Calculated properties

r²SCAN+rVV10 run on (001) face of silicon (2×1 structure, rest of the surface covered with H), band of the antisymmetric deformation of SiH3 bonded to Ge (2 modes per cell) at the reacting site after the step SiH4(g) → SiH3* + H* (at the two atoms of one dimer (bare Si and bare Ge)), 2.4 nm² per periodic cell (remark: not checked against measurements; this method's intensities are noisy on Si and Ge, and weak ones by twofold or more; the product may have lower forms) finished: IR intensity per cell with the field normal to the surface = 4.3 km/mol
transition-state theory on rev-vdW-DF2//r²SCAN+rVV10 run on clean W(110) surface, reaction HfCl4 → HfCl3* + Cl* at a full inhibitor layer of trimethoxy(propyl)silane (bound by Si(nPr)(OMe)3 → SiC5H13O2* + CH2O* + ½ H2; 2.0 per nm²), cell footprint 1.48 nm², gas pressure set to 10 Pa (remark: not checked against measurements; a lower path may exist; from a constrained structure, not a true saddle; the inhibitors move aside, over an unknown barrier; the product can fall back, so it assumes a further step that takes 1 s; the top may be a constrained point on the way into the layer; with estimated vibrations) finished: log10 of the net turnover frequency in s⁻¹ at 150 °C, neglecting competing reactions = -6.3, log10 of the net turnover frequency in s⁻¹ at 250 °C, neglecting competing reactions = -5.1, log10 of the net turnover frequency in s⁻¹ at 350 °C, neglecting competing reactions = -5.3
HSE06 ΔSCF on r²SCAN geometries run on amorphous indium gallium oxide with an atomic In:Ga ratio of 1:1, In atom (neighbours O at 2.08, 2.13, 2.14, 2.17, 2.23 and 2.27 Å; nearest metal Ga at 2.98 Å; 3.66 Å from the defect) at an O vacancy (charge +2; the missing O was bonded to 2 In and 1 Ga; nearest metals In at 2.1 Å, In at 2.4 Å, Ga at 2.6 Å, Ga at 3.6 Å and In at 3.7 Å) (remark: not checked against measurements; a learned potential made the glass; includes a lasting rearrangement of the glass; without the cell's charged background, about 0.2 eV higher per unit of positive charge) finished: In 3d chemical shift in binding energy, referenced to the average of all In sites in the defect-free film = -0.68 eV
DD-PBE0 on HSE06 geometries run on beta-Si3N4 [P63/m, No. 176], P replacing N, charge -1, spin 1/2, on the N site with 3 Si at a mean 1.74 Å, about C1 symmetry, nucleus: Si with 4 N at 1.71 to 1.73 Å, 4.77 Å from the atom with the most spin (remark: this charge is never the stable one; the isotropic part lacks core polarization) finished: Fermi-contact hyperfine coupling a for silicon-29 = -71.7 MHz, ²⁹Si dipolar hyperfine coupling T (A∥ = a_iso + 2T) = -3.45 MHz
PBE0-D3(BJ)//ωB97X-D3(BJ) run on gaseous Ga(OH)2, name: dihydroxogallium (remark: not checked against measurements) finished: vertical IP = 8.81 eV, AIE = 7.80 eV, EA (vertical) = 1.49 eV, adiabatic electron affinity (EA_a) = 1.95 eV, anion VDE = 2.38 eV
r²SCAN-D4//ωB97X-D3(BJ) run on gas-phase dissociative ionization e⁻ + AlH3(NEtMe2) → AlH2(NEtMe2)⁺ + H + 2 e⁻ (remark: not checked against measurements) finished: thermodynamic threshold energy at 0 K = 8.76 eV
DD-PBE0 on HSE06 geometries run on sapphire (Al2O3), complex of Si replacing Al and a missing Al atom, charge -1, spin 1/2, about C1 symmetry, nucleus: Al with 6 O at 1.83 to 1.97 Å, 1.87 Å from the atom with the most spin (remark: the isotropic part lacks core polarization) finished: isotropic hyperfine parameter a for ²⁷Al = -24.3 MHz, b(²⁷Al) = (A∥ − A_iso)/2 = 1.31 MHz
DD-PBE0 run on interstitial H in amorphous In-Ga-Zn oxide (In:Ga:Zn = 1:4:1), 174-atom sample no. 1, Fermi level at the conduction band minimum, against ½H2 (remark: a learned potential made the glass; the activation energy is too high, to judge by measurements) finished: formation energy of the most stable site plus percolation barrier for migration, charge +1 = 1.20 eV